compound & case & theory & remark & Ga 1s binding energy shift without final-state effects, relative to the Ga average in the defect-free film [eV] & initial-state ΔBE(Ga 1s) vs. the same atom without the defect [eV] \\
\hline
In-Ga-Zn oxide (amorphous, 1:4:1 metal atomic ratio) & Ga atom (bonded to 5 O; to 6 O without the defect; 2.30 Å from the defect) at an O vacancy (charge 0; the missing O was bonded to 1 In, 2 Ga and 1 Zn; nearest metals Ga at 1.5 Å, Zn at 1.7 Å, Ga at 2.3 Å, In at 2.3 Å and Ga at 3.5 Å) & r2SCAN & not checked against measurements; a learned potential made the glass; with the core hole its sign may differ & 0.25 & 0.35 \\
amorphous GaZnO_x (Ga/Zn = 2/1) & Ga atom (bonded to 4 O; 3.05 Å from the defect) at an O vacancy (charge +2; the missing O was bonded to 2 Ga and 1 Zn; nearest metals Zn at 2.6 Å, Zn at 3.0 Å, Ga at 3.1 Å, Ga at 3.2 Å and Ga at 3.6 Å) & r2SCAN & not checked against measurements; a learned potential made the glass; without the cell's charged background, about 0.2 eV higher per unit of positive charge; with the core hole its sign may differ & 0.92 & 0.83 \\